First-principles data

- lonsdaleite-type elemental tin, (0001) slab, 3.8 Å film with H-terminated surfaces: rSCAN valence band maximum below the vacuum level 5.09 eV
- rock-salt ScN (Fm-3m), (001) surface, 13.4 Å film: r²SCAN valence band maximum below the vacuum level 3.69 eV